{"formula": "molybdenum-doped Ga₂O₃ in the α (R-3c) phase (Mo on 6.25% of Ga sites, 2.6×10²¹ Mo atoms per cm³)", "case": "neutral dopants in a periodic supercell, undoped r2SCAN lattice parameters, without SOC", "xc": "HSE06 on r²SCAN geometries", "remark": "not checked against measurements", "minority-channel Mo d-level centroid in the conduction band, E − E_VBM [eV]": 6.96, "E_min − E_VBM of the minority-spin Mo d level in the conduction band [eV]": 6.70, "top of the minority-spin-channel Mo d band inside the conduction band, referenced to the VBM [eV]": 7.15, "filling fraction of the minority-spin Mo d level resonant with the conduction band [%]": 0.0, "Mo character of the minority-spin Mo d resonance in the conduction band [%]": 78}